Calculated properties

Calculations on an In atom (bonded to 5 O; 3.47 Å from the defect) at interstitial H (charge -1; as H on metal; nearest metals Ga at 1.6 Å, Zn at 2.0 Å, Ga at 2.6 Å, Zn at 3.1 Å and In at 3.2 Å) in a-InGaZnO₄ at a low density of 5.53 g/cm³ with HSE06 on r²SCAN geometries (remark: such values missed their lab check, which had only other elements; a learned potential made the glass; usually not the lowest form at this charge) yield a ¹¹⁵In NQCC (C_Q) of -225 MHz.